DFT results

[r2SCAN+rVV10] Cl2 adsorbed on hydroxylated monoclinic HfO2(-111), with 2.3 terminal OH, 2.3 bridging OH and 2.3 H2O per nm², coverage 0.76 per nm², intact: distortion energy of the surface on adsorption = 0.16 eV, distortion energy of the adsorbate, E_dist,ads = 0.10 eV, E_int between the deformed adsorbate and surface = -1.05 eV, dispersion component of the adsorption energy from the nonlocal correlation functional = -0.26 eV, adsorption-induced change in zero-point energy = 0.03 eV, highest harmonic wavenumber of the adsorbate = 389 1/cm